| Formula | Space group | System | Functional | Remark | Result |
|---|---|---|---|---|---|
| Ti$_2$NbSn | Fm$\bar{3}$m | - | r²SCAN | - | bulk modulus B 128 GPa |
| V5Se8 | C2/m | (11-1) surface | r²SCAN | on (11−1), next to Se and V | kinetic barrier to dissociation of surface-bound N$_2$ with the r2SCAN meta-GGA 4.83 eV; ΔE‡_diss from N$_2$(g) (r²SCAN) 4.58 eV; r2SCAN final-state (FS) energy of N$_2$ split into neighbouring adsorbates 3.58 eV; r2SCAN saddle-point energy for N$_2$ dissociation 4.579 eV |
| La3N2 | P-3m1 | - | r2SCAN+rVV10 | the magnetic order is undecided | site magnetic moment (max.) 0.05 Bohr magnetons; μ$_{0M}$ 0.07 T; unsigned degree of spin polarisation at E$_F$ 17 % |
| aluminium tetraoxycarbide (010) surface | Cmc2$_1$ | - | HSE06, as a correction to r2SCAN+rVV10 | - | IP (HSE06, most stable facet) 8.04 eV; HSE06 electron affinity 2.85 eV |
| Ag$_8$Cd$_{16}$Al$_7$SbS$_{32}$ | I$\bar{4}$2m | - | HSEsol | - | heat of formation -0.77 eV atom⁻¹ |
| Y$_4$SnS$_2$ | Cmcm | - | r²SCAN | - | bulk modulus B 78 GPa |
| α-nickel sulphide | P6$_3$/mmc | F at an interstitial site | r²SCAN | may include the filling of a band, for that concentration alone, with a doubt in its output, with the framework broken | binding energy E$_b$ of one inserted F atom -1.29 eV |
| BaSrZrNbO6 | F-43m | - | r2SCAN+rVV10 | - | volumetric mass density 6.03 g/cm3; decomposition energy ΔE$_d$ (compound minus competing phases) 44 meV/atom; cohesive energy (E$_{coh}$) 6.78 eV atom⁻¹; D(E$_F$) 0.22 per eV per atom |
| Bi2MgO5 | Pbca | - | r²SCAN | - | atomic volume 14.0 A^3/atom |
| RbTaSBr$_4$ | C2 | - | HSE06+D3 | - | theoretical E$_g$^dir 3.06 eV; theoretical band gap with SOC 2.81 eV; volumetric mass density 4.98 g/cm3; decomposition energy ΔE$_d$ (compound minus competing phases) 41 meV/atom |
| AgSn$_2$Sb$_3$ | Cc | - | r2SCAN+rVV10 | - | volumetric mass density 5.86 g/cm3; decomposition energy ΔE$_d$ (compound minus competing phases) 73 meV/atom; cohesive energy (E$_{coh}$) 3.02 eV atom⁻¹; D(E$_F$) 0.05 per eV per atom |
| marcasite-type NiSe2 | Pnnm | (010) surface | RPBE | on (010), next to Ni | activation barrier E$_a$ for dissociating gaseous CH$_4$ on the surface, calculated with the RPBE functional 2.27 eV; RPBE transition-state energy for CH$_4$ dissociation 2.27 eV |